First-principles data

According to optB88-vdW, rhombohedral Hg3Sn2Se2Te3 [R3m] has a calculated band gap E_g of 0.00 eV.